Calculated properties

When vanadium incorporated on the bismuth sublattice in monoclinic Bi2AgSe3Cl [#11] (2e (0.53, 0.25, 0.34), under optimal growth conditions for forming this defect) is calculated with r²SCAN+rVV10 with HSE06 band edges, the ΔEf(q = +2) with the Fermi energy at the VBM is 0.63 eV, the ΔEf(q = +1) with the Fermi energy at the VBM is 0.81 eV, the ΔEf(q = 0) with the Fermi energy at the VBM is 1.29 eV and the ΔEf(q = -1) with the Fermi energy at the VBM is 2.00 eV. When F on O's site in Ag10Si4O13 [P-1] (site 2i at 0.02 0.79 0.12, in equilibrium with the phases into which the crystal would decompose) is calculated with r²SCAN with HSE06 band edges, the ΔEf(q = +1) with the Fermi energy at the VBM is -0.10 eV, the ΔEf(q = 0) with the Fermi energy at the VBM is 1.48 eV and the ΔEf(q = -1) with the Fermi energy at the VBM is 3.85 eV. When Co on Ge's site in Ag2CdGeTeSe3 [Cm] (in the growth that favours it most) is calculated with r²SCAN+rVV10 with HSE06 band edges (remark: further charges may be stable), the ΔEf(q = +1) with the Fermi energy at the VBM is 1.41 eV, the ΔEf(q = -1) with the Fermi energy at the VBM is 1.53 eV and the ΔEf(q = -2) with the Fermi energy at the VBM is 2.44 eV. When La_Ba in monoclinic BaSb2Se4 [#14] (4e (0.34, 0.7, 0.9), under optimal growth conditions for forming this defect) is calculated with r²SCAN+rVV10 with HSE06 band edges (remark: further charges may be stable), the ΔEf(q = +1) with the Fermi energy at the VBM is -0.76 eV. When As_P in triclinic PtSi3P2 [#1] (1a position (0.44, 0.68, 0.33), optimal growth conditions for forming this defect) is calculated with r²SCAN with HSE06 band edges, the ΔEf(q = 0) with the Fermi energy at the VBM is -0.03 eV. When F on O's site in MgMoTeO6 [P21212] (site 4c at 0.22 0.67 0.11, in the growth that favours it most) is calculated with r²SCAN+rVV10 with HSE06 band edges, the ΔEf(q = +1) with the Fermi energy at the VBM is -1.68 eV, the ΔEf(q = 0) with the Fermi energy at the VBM is 1.59 eV and the ΔEf(q = -1) with the Fermi energy at the VBM is 5.08 eV. When N_O in α-Ga2O3 (growth conditions giving the lowest defect formation energy) is calculated with r²SCAN with HSE06 band edges, the ΔEf(q = +2) with the Fermi energy at the VBM is -0.07 eV, the ΔEf(q = 0) with the Fermi energy at the VBM is 2.65 eV and the ΔEf(q = -1) with the Fermi energy at the VBM is 4.97 eV. We ran r²SCAN+rVV10 with HSE06 band edges on Re_Mo in hexagonal ordered W0.5Mo0.5SeS [#187] (growth conditions giving the lowest defect formation energy) and found that its ΔEf(q = +1) with the Fermi energy at the VBM is -0.26 eV and its ΔEf(q = 0) with the Fermi energy at the VBM is 0.95 eV.